{"compound": "Mg₅CdS₆", "space_group": "No. 12", "method": "r2SCAN+rVV10", "shear modulus G [GPa]": 54, "elastic modulus (E) [GPa]": 133}
{"compound": "CrCd₄In₇Sn₄As₁₆(101) slab", "space_group": "No. 82", "method": "r2SCAN+rVV10", "surface energy [J/m^2]": 0.76}